Simulation summary

With harmonic transition-state theory on rev-vdW-DF2, we obtain for the reaction Ru(EtCp)2* → Ru(cyclo[C(CH2CH2)CHCHCHCH])(EtCp)* + H* on Ru(10-11) (remark: this method missed its lab check on barriers; an adsorbate's ring lies on the surface, and has nearly left its metal) a log10 of the backward rate constant in s⁻¹ (300 °C, per site at unit coverages) of -16.1.
Calculations on the reaction Co(Cp)* → Co(cyclo[CCHCHCHCH])* + H* on Co(0001) with harmonic transition-state theory on r2SCAN+rVV10//rev-vdW-DF2 (remark: the same calculation in rev-vdW-DF2 missed its lab check on barriers; an adsorbate's ring lies on the surface, and has nearly left its metal) yield a log10 of the backward rate constant in s⁻¹ (300 °C, per site at unit coverages) of 6.3.
With harmonic transition-state theory on optB88-vdW//rev-vdW-DF2, we obtain for the reaction SiI3N(C(CH3)(NCH(CH3)2))(CH(CH3)2)* → iPr-amd* + SiI3* on Co/Si-terminated CoSi2(110) (iPr-amd: N,N'-diisopropylacetamidinate) (remark: the same calculation in rev-vdW-DF2 missed its lab check on barriers) a log10 of the backward rate constant in s⁻¹ (300 °C, per site at unit coverages) of -14.7 and a log10 of the reaction probability per collision from the gas (300 °C) of -8.0.
With harmonic transition-state theory on RPBE//rev-vdW-DF2, we obtain for the reaction SiCl* + H* → HCl* + Si* on Ni-terminated δ-Ni2Si(100) (axes b < a < c) precovered with 15.3 Si per nm² (cell cross-section 1.05 nm^2) (remark: the barrier may be too high, as the path starts above the reactants' lowest state) a log10 of the backward rate constant in s⁻¹ (300 °C, per site at unit coverages) of 8.2.
With harmonic transition-state theory on RPBE//rev-vdW-DF2, we obtain for the reaction SiH2Cl2* → SiHCl2* + H* on Si-terminated TaSi2(10-12) precovered with 6.5 I per nm² (1.53 nm² cell) (remark: the surface itself rearranges; the layer rearranges into a higher form than its reference, and a lower one may exist; an adsorbed state may be short-lived; the barrier may be too high, as the path starts above the reactants' lowest state; the search may have missed a lower arrangement of the layer) a log10 of the backward rate constant in s⁻¹ (300 °C, per site at unit coverages) of -5.9.
Calculations on MoF₆* + B* → MoF₅* + BF* on Mo(110) (23.2 B/nm² precoverage) (cell cross-section 1.12 nm^2) with harmonic transition-state theory on r2SCAN+rVV10//rev-vdW-DF2 (remark: the same calculation in rev-vdW-DF2 missed its lab check on clean surfaces' barriers; a ligand has nearly left the adsorbed molecule; the path's real top is probably higher; only an estimate, as no saddle converged) yield a log10 of the backward rate constant in s⁻¹ (300 °C, per site at unit coverages) of -1.9.
Calculations on the reaction Si2H6* → 2 SiH3* on Si-terminated tetragonal MoSi2(112) precovered with 1.8 C6H6 per nm² (cell cross-section 1.65 nm^2) with harmonic transition-state theory on r2SCAN+rVV10//rev-vdW-DF2 (remark: the same calculation in rev-vdW-DF2 missed its lab check on clean surfaces' barriers; an adsorbed state may be short-lived) yield a log10 of the backward rate constant in s⁻¹ (300 °C, per site at unit coverages) of -4.1.
With harmonic transition-state theory on r2SCAN+rVV10//rev-vdW-DF2, we obtain for the step Ru(c-CH₂CHCHCHCHCH)(CO)₃(ad) → Ru(CO)₃(ad) + c-CH₂CHCHCHCHCH(ad) at the Al/Ru-terminated (110) face of RuAl (remark: the same calculation in rev-vdW-DF2 missed its lab check on barriers; an earlier saddle may be higher; the slab's lower magnetic state isn't used) a log10 of the backward rate constant in s⁻¹ (300 °C, per site at unit coverages) of 3.9.
Calculations on SiHCl₃(ads) → SiHCl₂(ads) + Cl(ads) over Si-precovered (14.4 per nm²) Ru/Si-terminated RuSi(110) of the CsCl type (cell cross-section 0.97 nm^2) with harmonic transition-state theory on RPBE//rev-vdW-DF2 (remark: the surface itself rearranges) yield a log10 of the backward rate constant in s⁻¹ (300 °C, per site at unit coverages) of -0.2 and a log10 of the reaction probability per collision from the gas (300 °C) of -14.5.
Calculations on the reaction Rh(MeCp)(chd)* + O* → Rh(cyclo[CH2CHCHCHCHCH])(MeCp)* + OH* on Rh(100) (chd: 1,3-cyclohexadiene) with harmonic transition-state theory on rev-vdW-DF2 (remark: this method missed its lab check on barriers; a bond is so stretched that an adsorbate may be little more than its pieces) yield a log10 of the backward rate constant in s⁻¹ (300 °C, per site at unit coverages) of -12.7.
With harmonic transition-state theory on RPBE//rev-vdW-DF2, we obtain for the reaction H2O* + Cl* → HCl* + OH* on Al-terminated Ni2Al3(10-11) a log10 of the backward rate constant in s⁻¹ (300 °C, per site at unit coverages) of 12.9.
With harmonic transition-state theory on RPBE//rev-vdW-DF2, we obtain for AlH(CH₃)₂Cl(ads) → AlH(CH₃)Cl(ads) + CH₃(ads) on NiAl(100) with Al termination (remark: the path may not begin at the reactant's pose; no saddle, as the path falls straight to the products) a log10 of the backward rate constant in s⁻¹ (300 °C, per site at unit coverages) of 6.0.
With harmonic transition-state theory on rev-vdW-DF2, we obtain for the reaction IrCp(CO)2* + H* → Ir(CO)2* + CpH* on Ir(100) (remark: this method missed its lab check on barriers; the path may rise further; only an estimate, as no saddle converged) a log10 of the backward rate constant in s⁻¹ (300 °C, per site at unit coverages) of 3.7.
With harmonic transition-state theory on RPBE//rev-vdW-DF2, we obtain for the elementary step CH₃CHCH₂* → CH₃CCH₂* + H* on the Al/Cu-terminated θ-CuAl₂(101) surface a log10 of the backward rate constant in s⁻¹ (300 °C, per site at unit coverages) of 1.2 and a log10 of the reaction probability per collision from the gas (300 °C) of -17.6.
Calculations on SiH₄* dissociating to SiH₃* + H* on Ni/Si-terminated NiSi(111) at 1.9 Me-amd/nm² (1.54 nm² cell, Me-amd: N,N'-dimethylacetamidinate) with harmonic transition-state theory on rev-vdW-DF2 (remark: this method missed its lab check on clean surfaces' barriers; the layer rearranges into a higher form than its reference, and a lower one may exist; the search may have missed a lower arrangement of the layer) yield a log10 of the backward rate constant in s⁻¹ (300 °C, per site at unit coverages) of 1.3.
With harmonic transition-state theory on RPBE//rev-vdW-DF2, we obtain for H loss from SiH₃CH₃* to give SiH₂CH₃* and H* on the Si-terminated (111) facet of NiSi₂ already carrying 9.5 Cl adatoms per nm² (cell cross-section 1.15 nm^2) (remark: the surface itself rearranges; the layer rearranges into a higher form than its reference, and a lower one may exist) a log10 of the backward rate constant in s⁻¹ (300 °C, per site at unit coverages) of 5.4 and a log10 of the reaction probability per collision from the gas (300 °C, if the layer doesn't block it) of -27.9.
With harmonic transition-state theory on RPBE//rev-vdW-DF2, we obtain for BHBr₂* → BBr₂* + H* on W(110) a log10 of the backward rate constant in s⁻¹ (300 °C, per site at unit coverages) of 8.8.
Calculations on the reaction SiH2Cl2* → SiHCl2* + H* on Si-terminated PtSi(011) (axes b < a < c) precovered with 15.8 Si per nm² (1.58 nm² cell) with harmonic transition-state theory on RPBE//rev-vdW-DF2 (remark: the surface itself rearranges; the layer rearranges into a higher form than its reference, and a lower one may exist; the layer rearranges into a lower form than its reference; an adsorbed state may be short-lived; the search may have missed a lower arrangement of the layer) yield a log10 of the backward rate constant in s⁻¹ (300 °C, per site at unit coverages) of -2.6.
With harmonic transition-state theory on rev-vdW-DF2, we obtain for bond scission in adsorbed SiF₂I₂ yielding SiFI₂* + F* on the Si/Ti-terminated (131) plane of the C54 polymorph of TiSi₂ (Miller indices for a < b < c) (remark: this method missed its lab check on barriers; it probably has a faster way to split; only an estimate, as no saddle converged; a reactant or product has no intact minimum) a log10 of the backward rate constant in s⁻¹ (300 °C, per site at unit coverages) of -5.1.
With harmonic transition-state theory on RPBE//rev-vdW-DF2, we obtain for the reaction Ir(EtCp)(cod)* → Ir(cyclo[C(CHCH3)CHCHCHCH])(cod)* + H* on Al/Ir-terminated IrAl(110) (cod: 1,5-cyclooctadiene) (remark: an adsorbate's ring lies on the surface, and has nearly left its metal) a log10 of the backward rate constant in s⁻¹ (300 °C, per site at unit coverages) of 4.2.
With harmonic transition-state theory on r2SCAN+rVV10//rev-vdW-DF2, we obtain for the reaction Ti(N(CH3)2)3(Cp)* → Ti(cyclo[CCHCHCHCH])(N(CH3)2)3* + H* on Si-terminated TiSi(210) (axes b < c < a) (remark: the same calculation in rev-vdW-DF2 missed its lab check on barriers; an adsorbate's ring lies on the surface, and has nearly left its metal; the barrier may be too low, as DFT didn't follow the whole path) a log10 of the backward rate constant in s⁻¹ (300 °C, per site at unit coverages) of -1.2.
Calculations on the reaction AlCpI* → Al(Cp)* + I* on Al/Cu-terminated η2-CuAl(001) (axes b < c < a) with harmonic transition-state theory on rev-vdW-DF2 (remark: this method missed its lab check on barriers) yield a log10 of the backward rate constant in s⁻¹ (300 °C, per site at unit coverages) of 8.6.
With harmonic transition-state theory on RPBE//rev-vdW-DF2, we obtain for the reaction Zr(C2H5)CpCl2* → Zr(C2H4)CpCl2* + H* on Al-terminated D023-ZrAl3(110) (remark: the barrier may be too low, as DFT didn't follow the whole path; the barrier may be far too high, as the path may not begin at the reactant's lowest pose) a log10 of the backward rate constant in s⁻¹ (300 °C, per site at unit coverages) of 5.6.
Calculations on H transfer to the surface (SiH₄* → SiH₃* + H*) on the Si-terminated (112) slab of tetragonal WSi₂ with a preadsorbed W layer of 18.5 atoms nm⁻² (cell cross-section 1.24 nm^2) with harmonic transition-state theory on optB88-vdW//rev-vdW-DF2 (remark: the same calculation in rev-vdW-DF2 missed its lab check on clean surfaces' barriers; an adsorbed state may be short-lived; the surface itself rearranges; the layer rearranges into a higher form than its reference, and a lower one may exist; the layer is metastable; only an estimate, as no saddle converged) yield a log10 of the backward rate constant in s⁻¹ (300 °C, per site at unit coverages) of 0.7.